Within r2SCAN, Ag₂ZnSiSe₃S [P1] is found to have an average electron effective mass of 0.17 m₀.
GaAlS2Se [Cm] was studied in PBEsol, where its average electron effective mass equals 0.22 m₀.
Within r2SCAN, SrZnWO₅ [C2/c] (remark: doubtful) is found to have an average electron effective mass of 1.23 m₀.
Within r2SCAN+D3(BJ)-ATM, ScAsS₄ [P1̄] is found to have an average electron effective mass of 1.01 m₀.
PbSnSSe [R3m] was studied in GLLB-SC (remark: doubtful: the gap is so narrow that the bands may be inverted), where its average electron effective mass equals 0.11 m₀.
Within r2SCAN, SrAlGaS2Se2 [Ama2] is found to have an average electron effective mass of 0.54 m₀.
ZrPb3O8 [C222] was studied in r2SCAN, where its average electron effective mass equals 0.28 m₀.
Be₃ZnSeTe₃ [Pm] was studied in HSE03, where its average electron effective mass equals 0.30 m₀.
Within PBEsol, Ba2GaNbO6 [Fm-3m] (remark: doubtful) is found to have an average electron effective mass of 1.58 m₀.
Within HSE06, Ag₂GaBSe₄ [I4̄] is found to have an average electron effective mass of 0.14 m₀.
YScCu2O2S2 [P4mm] was studied in PBEsol, where its average electron effective mass equals 0.37 m₀.
InAl4As2Sb3 [Cm] was studied in PBEsol (remark: doubtful), where its average electron effective mass equals 0.25 m₀.